DFT results

compound & symmetry & theory & smallest first-neighbour distance of vanadium [Å] & distance from V to its farthest first-shell neighbor [Å] \\
\hline
VCo$_2$Li$_3$O$_6$ & C2/m & GGA-PBEsol & 1.971 & 1.979 \\